BaSrZr2O6 (Amm2), +1% biaxial strain in the (001) plane / GGA-PBEsol / electron effective mass: 0.54 m₀
CaSeO4 (F-43m, No. 216) / GGA-PBEsol / electron effective mass: 0.42 m₀
Cu2GaAlO4 (P-3m1), +1% uniaxial strain along [11-20], other dimensions held / revTPSS / electron effective mass: 0.53 m₀
SnCs2ICl5 (I4mm, No. 107) / GGA-PBE / electron effective mass: 0.55 m₀
ordered Ge0.5Si0.5O2 (C2, No. 5), -0.75% uniaxial strain along [100] / GGA-PBEsol / electron effective mass: 0.59 m₀
Zn7S6Se (Imm2, No. 44) / LAK / electron effective mass: 0.21 m₀
Na4SeSO8 (F222, No. 22), -2.4% uniaxial strain along [100] / r²SCAN+D3(BJ) / electron effective mass: 0.65 m₀
Hf2SnPb3O9 (P4/mmm, No. 123) / r²SCAN (remark: doubtful) / electron effective mass: 0.30 m₀